Calculated properties

Calculations on an N atom (in C9H24HfN3; bonded to 2 C and Hf; accepting an H bond from N) of the adsorbed product of the step N-H* + Hf(NEtMe)4 → N-Hf(NEtMe)3* + HNEtMe on α-cristobalite SiO2(101) with 4.9 NH2 per nm² (coverage 0.61 per nm²) with HSE06 ΔSCF on r²SCAN+rVV10 geometries (remark: not checked against measurements; one of several forms of this termination; the surface is metastable, as it has a lower form; the product may have lower forms) yield an E_B(N 1s) − E_B(N 1s of N bonded to 2 C and one Hf in gaseous TEMAH) of -0.76 eV.